Calculated properties

Compound  Symmetry  Case  Theory  Remark  Result
In4Te3  Pnnm  -  r²SCAN+rVV10  -  net spin moment 0.0 Bohr magnetons per atom
NaRh2B2  Fddd  -  r²SCAN  -  net spin moment 0.0 Bohr magnetons per atom
ZrNiSb  Pnma  compare: mixture  LDA against the same mixture relaxed again  -  E(compound) − E(competing-phase mixture) in DFT-LDA 1 meV atom⁻¹
La3Al5SiO14  P3  -  r²SCAN+U ΔSCF, scaled to measurement  -  estimated lowest 4f→5d absorption energy of Ce³⁺ 3.51 eV
CsLi3Ba3Pt3  P4/nmm  -  r²SCAN+rVV10  -  heat of formation -0.5 eV/atom
LaNiZn(001) surface  C2/m  spin-paired calculation  r²SCAN  -  surface energy per unit area 0.8 J/m²
LiAgP2S6  C2/m  -  r²SCAN+rVV10  -  calculated bandgap 1.6 eV
TlYTeSe  P21/m  -  r²SCAN+rVV10  -  heat of formation -1.4 eV/atom
defect chalcopyrite zinc indium telluride(100) surface  -  -  r²SCAN  -  surface energy per unit area 0.4 J/m²
Ti2O2N  P-3m1  -  r²SCAN  the magnetic order is undecided  largest local moment 0.21 Bohr magnetons; net magnetization 0.14 T; magnitude of the spin polarisation P at the Fermi energy 4 %; E(lowest non-FM order) − E(FM) -0.2 meV per magnetic atom
TiNbHgB3  P-3m1  -  r²SCAN  -  average surface energy γ_avg of the Wulff particle 1.15 J/m²; area fraction of the dominant facet family in the Wulff shape 65 %; flatness of the Wulff polyhedron 3.86; elongation of the equilibrium crystal shape 1; sphericity (Wulff construction) 0.69; formation energy of a 5 nm nanoparticle -0.586 eV/atom
BaPd2Bi2(010) surface  P21/m  -  r²SCAN+rVV10  -  E_vac − EF 3.8 eV
Li2Sc3Zr5N9  P2/m  -  r²SCAN  -  bulk elastic modulus 205 GPa
BaPbHf2O6  Fm-3m  -  r²SCAN  with spin-orbit coupling  E_compound − E_competing phases 38 meV atom⁻¹
KGd2ONI2  Cmme  -  r²SCAN+rVV10  -  calculated direct gap Eg^dir 2.31 eV
HgB4Se4  P-3m1  -  r²SCAN  -  theoretical density 5.65 g/cm3; E_compound − E_competing phases 64 meV atom⁻¹; cohesive energy 4.10 eV/atom
MnGe2O6(100) surface  P42/mnm  -  r²SCAN  -  surface energy per unit area 1.3 J/m²
KP4N7  Pnma  C on N's site  the study of a defect (r²SCAN, against HSE06's band edges)  -  acceptor-related photoluminescence band maximum ħω_max 2.85 eV; mid-gap defect formation energy in the most favourable chemical-potential limit 0.68 eV
Sr2Zr5N8  Cm  -  the RPA on the rivals' mixture (on r²SCAN's orbitals)  -  RPA energy with respect to decomposition products 38 meV atom⁻¹
Er8AgAl7O24  P-1  spin-paired calculation  r²SCAN0  4f levels left out  calculated bandgap 2.8 eV
zinc telluride  F-43m  -  DD-r²SCANH with spin-orbit coupling  -  excess of the smallest direct bandgap over the fundamental bandgap at the DD-r2SCANH level 0.00 eV
CaLaAlHfO6  P21  -  r²SCAN  -  theoretical density 6.69 g/cm3; E_compound − E_competing phases 40 meV atom⁻¹; cohesive energy 6.90 eV/atom
NaCaPd8Al2(101) surface  P4/nmm  -  r²SCAN  -  E_vac − EF 4.1 eV
Mg7Pt8Tl  I4/mmm  -  r²SCAN  -  heat of formation -0.8 eV/atom